rhombohedral Zr2AsP (space group R3m, No. 160) / DFT-r2SCAN / absorption of a small sphere in water (400 to 700 nm) 13 μm²/μm³ / absorption of a small sphere in water (700 to 1350 nm) 4.9 μm²/μm³
cubic Zn13Mg (space group Fm-3c, No. 226) / DFT-r2SCAN / absorption of a small sphere in water (400 to 700 nm) 5.9 μm²/μm³ / absorption of a small sphere in water (700 to 1350 nm) 1.7 μm²/μm³
CuBe2 (space group Fd-3m) / DFT-r2SCAN / absorption of a small sphere in water (400 to 700 nm) 17 μm²/μm³ / absorption of a small sphere in water (700 to 1350 nm) 6.6 μm²/μm³
tetragonal Cu2YSi2 (space group I4/mmm, No. 139) / DFT-r2SCAN / absorption of a small sphere in water (400 to 700 nm) 15 μm²/μm³ / absorption of a small sphere in water (700 to 1350 nm) 6.4 μm²/μm³
AgNi2Se3 (space group P-3m1) / DFT-r2SCAN / absorption of a small sphere in water (400 to 700 nm) 18 μm²/μm³ / absorption of a small sphere in water (700 to 1350 nm) 3.9 μm²/μm³
tetragonal Ir3RuZr2Si4 (space group P-4m2, No. 115) / DFT-r2SCAN / absorption of a small sphere in water (400 to 700 nm) 12 μm²/μm³ / absorption of a small sphere in water (700 to 1350 nm) 7.3 μm²/μm³
cubic SnPd12La4 (space group Im-3m, No. 229) / DFT-r2SCAN / absorption of a small sphere in water (400 to 700 nm) 11 μm²/μm³ / absorption of a small sphere in water (700 to 1350 nm) 6.1 μm²/μm³
tetragonal AuPd3Sr2Si4 (space group P-4m2, No. 115) / DFT-r2SCAN / absorption of a small sphere in water (400 to 700 nm) 30 μm²/μm³ / absorption of a small sphere in water (700 to 1350 nm) 6.7 μm²/μm³
orthorhombic Al3Cu2NiTiSc2 (space group Amm2, No. 38) / DFT-r2SCAN / absorption of a small sphere in water (400 to 700 nm) 16 μm²/μm³ / absorption of a small sphere in water (700 to 1350 nm) 4.0 μm²/μm³
orthorhombic Sn3GaBa2 (space group Pmm2, No. 25) / DFT-r2SCAN / absorption of a small sphere in water (400 to 700 nm) 16 μm²/μm³ / absorption of a small sphere in water (700 to 1350 nm) 9.7 μm²/μm³
monoclinic Mo9Ta2 (space group C2/m, No. 12) / DFT-r2SCAN / absorption of a small sphere in water (400 to 700 nm) 9.7 μm²/μm³ / absorption of a small sphere in water (700 to 1350 nm) 4.0 μm²/μm³
WNi2Rh (space group I-4m2) / DFT-r2SCAN / absorption of a small sphere in water (400 to 700 nm) 6.4 μm²/μm³ / absorption of a small sphere in water (700 to 1350 nm) 2.9 μm²/μm³
Y2Ni4GeSi3 (space group P-4m2) / DFT-r2SCAN / absorption of a small sphere in water (400 to 700 nm) 21 μm²/μm³ / absorption of a small sphere in water (700 to 1350 nm) 7.1 μm²/μm³
V6PtGa (space group Pm-3) / DFT-r2SCAN / absorption of a small sphere in water (400 to 700 nm) 11 μm²/μm³ / absorption of a small sphere in water (700 to 1350 nm) 2.9 μm²/μm³
rhombohedral Rh9Y2La (space group R-3m, No. 166) / DFT-r2SCAN / absorption of a small sphere in water (400 to 700 nm) 12 μm²/μm³ / absorption of a small sphere in water (700 to 1350 nm) 3.1 μm²/μm³
cubic Al3MnSr (space group Pm-3m, No. 221) / DFT-r2SCAN / absorption of a small sphere in water (400 to 700 nm) 11 μm²/μm³ / absorption of a small sphere in water (700 to 1350 nm) 4.3 μm²/μm³
Pd5HgSe (space group P4/mmm) / DFT-r2SCAN / absorption of a small sphere in water (400 to 700 nm) 18 μm²/μm³ / absorption of a small sphere in water (700 to 1350 nm) 3.7 μm²/μm³
rhombohedral AlPtNiLa (space group R3m, No. 160) / DFT-r2SCAN / absorption of a small sphere in water (400 to 700 nm) 20 μm²/μm³ / absorption of a small sphere in water (700 to 1350 nm) 5.7 μm²/μm³
monoclinic Cu4Mg7Ca3 (space group C2/m, No. 12) / DFT-r2SCAN / absorption of a small sphere in water (400 to 700 nm) 27 μm²/μm³ / absorption of a small sphere in water (700 to 1350 nm) 2.1 μm²/μm³
L12 Rh3V / DFT-r2SCAN / absorption of a small sphere in water (400 to 700 nm) 5.5 μm²/μm³ / absorption of a small sphere in water (700 to 1350 nm) 1.9 μm²/μm³
trigonal Sn7AuHf10 (space group P-31m, No. 162) / DFT-r2SCAN / absorption of a small sphere in water (400 to 700 nm) 14 μm²/μm³ / absorption of a small sphere in water (700 to 1350 nm) 5.5 μm²/μm³
BaCu2Ga (space group Pmmn) / DFT-r2SCAN / absorption of a small sphere in water (400 to 700 nm) 31 μm²/μm³ / absorption of a small sphere in water (700 to 1350 nm) 5.3 μm²/μm³
hexagonal MoHf2B6 (space group P6/mmm, No. 191) / DFT-r2SCAN / absorption of a small sphere in water (400 to 700 nm) 17 μm²/μm³ / absorption of a small sphere in water (700 to 1350 nm) 5.8 μm²/μm³
tetragonal AlTa4B (space group P4/mcc, No. 124) / DFT-r2SCAN / absorption of a small sphere in water (400 to 700 nm) 11 μm²/μm³ / absorption of a small sphere in water (700 to 1350 nm) 3.9 μm²/μm³